Calculated properties

[rev-vdW-DF2] ClF3 on p(2×1)-O/Mo(110), 0.5 ML O in threefold hollows, coverage 0.89 per nm², reacted: split into Cl (on Mo) and 3 × F (on Mo), 3 Cl-F bonds opened: d_min(Cl_ads-Mo_surf) = 2.47 angstrom